DFT results

Formula; Case; Functional; Remark; Result
bare Ge(100) in the p(2×2) buckled-dimer reconstruction; "C atom (bonded to H and 2 C, and to Ge of the surface; one of 2 alike) of intact adsorbed benzene, surface coverage 0.78 nm⁻²"; r2SCAN+rVV10; -; "r(C-H) 1.09 Å; length of the C–C bond 1.48 Å; bond length between adsorbate C and surface Ge 2.08 Å; vertical offset Δz from the highest non-H atom of the pre-adsorption surface 1.6 Å"
α-cristobalite SiO₂(101) slab terminated by 2.4 Me3SiO and 2.4 OH groups per nm² of surface; "C atom (in a molecule with no bond to the surface; bonded to 3 H and C) of intact adsorbed butanal, surface coverage 0.61 nm⁻²"; r2SCAN+rVV10; "one of several forms of this termination; at best metastable, as a reacted form is lower"; "r(C-H) 1.09 Å; length of the C–C bond 1.52 Å; vertical offset Δz from the highest non-H atom of the pre-adsorption surface 0.9 Å"
bare Cu(111) surface; "C atom (in a molecule with no bond to the surface; bonded to 2 H, C and Si) of intact adsorbed Si(nPr)Cl3, surface coverage 1.14 nm⁻²"; r2SCAN+rVV10; at best metastable, as a reacted form is lower; "r(C-H) 1.10 Å; length of the C–C bond 1.53 Å; r(C-Si) 1.84 Å; vertical offset Δz from the highest non-H atom of the pre-adsorption surface 3.4 Å"
amorphous Ta₂O₅ surface with OH at an areal density of 4.7 nm⁻²; "C atom (in C6H18N3Zr; bonded to 3 H and N; one of 6 alike) of the adsorbed product of the step O-H* + Zr(NMe2)4 → O-Zr(NMe2)3* + HNMe2, surface coverage 0.79 nm⁻²"; r2SCAN+rVV10; "one small patch, and a learned potential made the glass; the surface is metastable, as it has a lower form; the product may have lower forms"; "r(C-H) 1.10 Å; r(C-N) 1.45 Å; vertical offset Δz from the highest non-H atom of the pre-adsorption surface 0.3 Å"